DFT results

a-InGaZnO (In:Ga:Zn = 1:3:2), O atom (bonded to 2 Ga and 1 Zn; 2.96 Å from the defect) at an O vacancy holding one H (charge +1; as H on metal; the missing O was bonded to 1 Ga and 3 Zn; nearest metals Ga at 1.7 Å, Zn at 2.1 Å, Zn at 2.1 Å, Zn at 2.3 Å and Ga at 3.0 Å) | HSE06 on r²SCAN geometries (remark: such values missed their lab check; a learned potential made the glass) | oxygen-17 quadrupolar coupling C_Q 4.80 MHz
gas-phase dissociative ionization e⁻ + GeMe3(vinyl) → GeMe3⁺ + C2H3 + 2 e⁻ | CCSD(T)//ωB97X-D3(BJ) (remark: not checked against measurements) | thermochemical threshold at 0 K 10.17 eV
L12 TiRh₃, structure optimized with r2SCAN | DFT-HSE06 | ballistic-limit conductance per cross-sectional area, current crossing the (001) plane 0.935 ×10¹⁵ S/m² | ballistic-limit conductance per cross-sectional area, current crossing the (110) plane 0.943 ×10¹⁵ S/m² | ballistic-limit conductance per cross-sectional area, current crossing the (111) plane 0.980 ×10¹⁵ S/m²
gaseous CoBr(CO)3⁺, doublet, cation of: bromotricarbonylcobalt | ωB97M-V//ωB97X-D3(BJ) (remark: a ground state's spin is unsure) | E_elec(S = 3/2) − E_elec(S = 1/2) -0.08 eV
α-cristobalite SiO2(101) with 4.9 single silanols per nm², after adsorbing 0.6 HF per nm², 1.63 nm² cell | r²SCAN+rVV10 | mean Bader charge of added F bonded to 1 Si -0.87 e | d_F-Si (avg.), added F bound to 1 Si 1.588 Å
hydrogen-terminated silicon (110) with one hydrogen atom on every surface atom, band of the Si-H stretch of SiH bonded to three Si (one mode per cell) at the reacting site before the step Si-H* + HfCl4 → Si-HfCl3* + HCl, computational cell 1.3 nm² in area | DFT-PBEsol | ⟨d⟩ of the stretching bonds 1.508 Å
wurtzite ZnO (P63mc), F on O's site next to a vacancy of Zn, in its lowest form at each charge | DD-r²SCAN (remark: not checked against measurements) | relaxation volume for q = -1, EF at the VBM 2.7 Å³ | relaxation volume for q = -1, EF at the CBM 0.3 Å³ | gradient of formation energy against tensile biaxial strain, (001) plane, charge -1, p-type limit (EF at VBM) -40 meV/% | strain derivative of the defect formation energy for uniaxial stress along [100] (tensile strain positive), charge state -1, EF at the VBM, minimum over defect orientations -14 meV/% | maximum strain derivative of the defect formation energy over orientations, uniaxial tension along [100], charge state -1, Fermi level at the VBM -5 meV/%
abstraction reaction AlH(CH₃)₂ + OH → Al(CH₃)₂ + H₂O in the gas phase | r²SCAN-D4//ωB97X-D3(BJ) (remark: the same calculation in ωB97M-V missed its lab check on activation energies; the saddle lies below the separated products) | doublet TS enthalpy relative to isolated reactants (T = 298 K) -177.3 kJ mol⁻¹
Ta(NMe2)5 adsorbed on bare MgO(100), undissociated, 0.71 molecules/nm² | rev-vdW-DF2//r²SCAN+rVV10 (remark: not checked against measurements) | E_slab+ads − E_slab − E_ads,free -0.71 eV
oxygen vacancy in amorphous indium–gallium–zinc oxide (In:Ga:Zn atomic ratio 2:3:1), 174-atom cell, configuration 2, Fermi energy at the conduction band edge, ½O₂ reference | DFT-HSE06 (remark: a learned potential made the glass; not checked against measurements) | formation energy E^f[X^q] of the lowest-energy site, q = +2 1.78 eV | formation energy E^f[X^q] of the lowest-energy site, q = 0 2.26 eV
Ga₂O₃ (amorphous), O atom (neighbours Ga at 1.87 Å (which has 5 O), Ga at 1.89 Å (5 O), Ga at 1.89 Å (4 O); 2.71 Å from the defect) at an O vacancy (charge +2; the missing O was bonded to 3 Ga; nearest metals Ga at 1.9 Å, Ga at 2.1 Å, Ga at 2.3 Å, Ga at 3.0 Å and Ga at 3.1 Å), 1 eV smearing, energy calibration from the experimental ZnO peak position | LAK with a full core hole on r²SCAN geometries (remark: such values missed their lab check; a learned potential made the glass; includes a lasting rearrangement of the glass) | leading-edge position of the O K-edge XAS at σ_abs = 0.25 Mb 532.88 eV | O K-edge absorption centroid position in the 528–548 eV window 539.11 eV | O K-edge XAS peak position (1st of 3 peaks) 534.9 eV | position of the 2nd of 3 oxygen K-edge absorption peaks 541.0 eV | hν at O K-edge XAS peak 3 of 3 546.8 eV
MoOBr adsorbed on Si-terminated Mo3Si(110) | r²SCAN+rVV10//rev-vdW-DF2 (remark: the same calculation in rev-vdW-DF2 missed its lab check) | chemisorption or physisorption energy (negative if bound) -5.16 eV | formation energy taking Mo(s), HBr(g), H₂O(g) and H₂(g) as the reference states -1.97 eV
Si-Cl bond breaking on halogen-etched silicon with H2O as the attacking species (Si(SiH₃)₃-Cl cluster, aq.), +3 explicit H2O, pure H2O, associative | LC-ωPBE-D3(BJ)/SMD//B3LYP-D4 (remark: this method missed its lab check) | Gibbs energy of activation at 25 °C taken as the largest increase from the reactants or any preceding minimum 26.0 kJ mol⁻¹ | log10(k_Eyring/s⁻¹) per bond at 25 °C in pure water 8.2
cleavage of the Ge–H bond in the SiGe cluster model Ge(SiH₃)F₂–H by HF in aqueous solution, associative attack at 1 molar etchant, with 3 more water molecules included explicitly | PBE0-D3(BJ)/SMD//B3LYP-D4 (remark: this method missed its lab check; ωB97M-V's barriers for Ge and SiGe are far above those from measured etch rates) | Gibbs energy of activation at 25 °C taken as the largest increase from the reactants or any preceding minimum 111.9 kJ mol⁻¹ | log₁₀(k_TST/s⁻¹) per bond (25 °C, [etchant] = 1 M) -6.8
the reaction SiI2CH3* → CH3* + SiI2* on Si-terminated NbSi2(10-12) | harmonic transition-state theory on rev-vdW-DF2 (remark: this method missed its lab check on barriers) | log10(kf/s⁻¹) at 200 °C 0.6 | log10(kf/s⁻¹) at 300 °C 2.7 | log10(kf/s⁻¹) at 400 °C 4.1
the aqueous oxidation of the Si-H bond of SiH3-H by H2O2, 3 further explicit waters, etchant at 1 mol/L, one-step oxidation | r²SCAN-D4/SMD//B3LYP-D4 (remark: this method missed its lab check) | Gibbs energy of activation at 25 °C taken as the largest increase from the reactants or any preceding minimum 99.3 kJ mol⁻¹ | log₁₀(k_TST/s⁻¹) per bond (25 °C, [etchant] = 1 M) -4.6
gas-phase electron-impact dissociative ionization ZnCl₂(C₂H₄) + e⁻ → Cl⁺ + ZnCl(C₂H₄) + 2e⁻ | B2GP-PLYP-D3(BJ)//ωB97X-D3(BJ) (remark: not checked against measurements) | thermochemical threshold at 0 K 17.08 eV
Hf adsorbed on free-standing single-layer 2H-MoTe₂ | r²SCAN+rVV10 | charge state with the lowest formation energy at midgap EF 1 e
α-LiBi, monocrystalline, zero surface specularity, mean over crystallographic orientations | r²SCAN + SOC + a Boltzmann size-effect model (remark: not checked against measurements; its bulk resistivity comes from a calculation that missed its lab check) | ρ(295 K) of a square wire, w = h = 5 nm 52.9 μΩ·cm | ρ(295 K) of a square wire, w = h = 10 nm 37.3 μΩ·cm | ρ(295 K) of a square wire, w = h = 20 nm 29.7 μΩ·cm | ρ(295 K) of a square wire, w = h = 50 nm 25.4 μΩ·cm
sapphire (aluminum(III) oxide), interstitial carbon atom, charge +1, spin 1/2, about C1 symmetry, nucleus: O with 4 Al at 1.86 to 2.00 Å, 2.4 Å from the atom with the most spin | DFT-HSE06 (remark: this charge is never the stable one) | Fermi contact hyperfine coupling a_iso of ¹⁷O -32.3 MHz | A_dip(¹⁷O) (A∥ = A_iso + 2A_dip) -7.97 MHz | ¹⁷O CQ 2.83 MHz | EFG asymmetry parameter η 0.11 | local spin population from Voronoi analysis 0.050 electrons | local s-channel spin population (PAW-sphere projection) 0.004 electrons
InGaZnO₄ (amorphous), Zn atom (bonded to 5 O at 1.93 to 2.38 Å), non-defective cell, melt-quench realization 7 | DFT-r2SCAN (remark: such values missed their lab check; a learned potential made the glass) | ⁶⁷Zn quadrupolar coupling constant C_Q 21.5 MHz | EFG asymmetry parameter η 0.55
substitutional F at the O site in a-InGaZnO with In:Ga:Zn = 4:1:1, O site, original bond lengths Ga–O 1.98 Å, Zn–O 2.05 Å, In–O 2.11 and 2.21 Å | DD-PBE0 (remark: a learned potential made the glass; not checked against measurements; one site in one model; may include the glass's own relaxation) | transition level (-/+) below Ec -0.47 eV
reaction GeH₂(SiH₃)(g) → GeH(SiH₃)(g) + H(g) | B2GP-PLYP-D3(BJ)//ωB97X-D3(BJ) (remark: not checked against measurements) | BDE at 0 K 2.53 eV
[MoCl₂(H₂O)₄]⁺ cation in water, octahedral, spin multiplicity 4 | ωB97M-V/SMD//B3LYP-D4 with no outer waters | HOMO eigenvalue -8.861 eV | E_LUMO (possibly a diffuse state) 0.349 eV | solvation free energy (continuum model) -349.4 kJ mol⁻¹ | electric dipole moment with respect to the center of mass 4.27 D
hydroxylated ZrO₂(1̄11) in the monoclinic phase, with 4.5 bridging OH/nm², reaction MoOF4 → MoOF3* + F*, at a gas pressure of 10 Pa, in a 1.33 nm² simulation cell | transition-state theory on ωB97M-V//r²SCAN+rVV10 (remark: r2SCAN+rVV10 missed its lab check on sticking probabilities; includes a rearrangement of the surface; with estimated vibrations) | log10 of the rate constant from the adsorbed state in s⁻¹ at 250 °C -2.1
anatase polymorph of TiO₂ with 1 Mg and 1 W incorporated substitutionally at Ti sites for every 8 formula units, relaxed to zero stress, lowest-energy configuration sampled | r²SCAN+rVV10 (remark: this method missed its lab check; these methods wrongly put other TiO2 phases below rutile) | ΔE_tot w.r.t. the rutile-type phase -16.8 meV per formula unit
H-covered AlN(000-1), reaction Ga(CH3)3(g) + H* → Ga(CH3)2* + CH4(g) (exchange with a surface group; the molecule's C atom bonds to the surface group's H atom, and the rest of the molecule stays on the surface) at a surface N atom, H on three top atoms in four, 1.00 nm² cell | r²SCAN+rVV10 | zero-point energy correction to the activation energy from the adsorbed state -0.14 eV | ZPE(TS) − ZPE(separated reactants) -0.06 eV | zero-point energy correction to the adsorption energy before reaction 0.08 eV | ZPE contribution to the overall reaction energy, with reactants and products both at infinite separation 0.01 eV
α-gallium mononitride, substitutional cobalt on the gallium site, most stable configuration of each charge state | DFT-HSE06 (remark: not checked against measurements) | (+1/0) charge transition level above the VBM at -1.5% hydrostatic volume change 0.105 eV | (+1/0) charge transition level above the VBM at +1.5% hydrostatic volume change 0.100 eV | thermodynamic transition level ε(+1/0) relative to the valence band maximum under -2% biaxial strain in the (001) plane 0.048 eV | thermodynamic transition level ε(+1/0) relative to the valence band maximum under +2% biaxial strain in the (001) plane 0.021 eV | defect level E(+1/0) − Ev in the most stable orientation, uniaxially stressed along [100] to -1% strain 0.048 eV | defect level E(+1/0) − Ev in the most stable orientation, uniaxially stressed along [100] to +1% strain 0.071 eV
clean (110) surface of molybdenum, reaction MoO2Cl2 → MoO2Cl* + Cl* at a full inhibitor layer of trichloro(propyl)silane (bound by Si(nPr)Cl3 → SiC3H7* + 3 Cl*; 2.0 per nm²), less one molecule per cell,, 1.54 nm² of surface per supercell | r²SCAN+rVV10 (remark: not checked against measurements; an unconfirmed saddle; the inhibitors move aside, over an unknown barrier; the reference layer relaxed to a lower form) | transition-state energy relative to the separated reactants -4.06 eV | transition-state energy relative to the adsorbed state 0.18 eV
the reaction SiHBr3* → SiHBr2* + Br* on Si-terminated tetragonal WSi2(112) | harmonic transition-state theory on optB88-vdW//rev-vdW-DF2 (remark: the same calculation in rev-vdW-DF2 missed its lab check on barriers) | log10(kf/s⁻¹) at 200 °C 8.3 | log10(kf/s⁻¹) at 300 °C 9.0 | log10(kf/s⁻¹) at 400 °C 9.6 | log10 of the reverse rate constant in s⁻¹ at 300 °C, per site at unit coverages -4.2 | log10 of the reactive sticking coefficient at 300 °C -2.7
monoclinic HfO2 (P21/c), Hg on Hf's site, net spin 0 μB at charge 0 and 1 μB at charge -1 | DD-r²SCAN (remark: a lower electronic state was found; the host also self-traps holes; such values missed their lab check) | vertical hole photoionization energy of the defect in charge state 0 6.04 eV
W (Im-3m), kink in the step along [001] on the (110) surface, unreconstructed, from the vicinal (10 5 -1) surface with kinks 7.9 Å apart and terraces 6.7 Å wide | LDA on rescaled PBEsol geometries (remark: the same calculation in r2SCAN+rVV10 missed its lab check; negative in at least one functional, perhaps from numerical error or the kinks' interaction) | kink energy -28 meV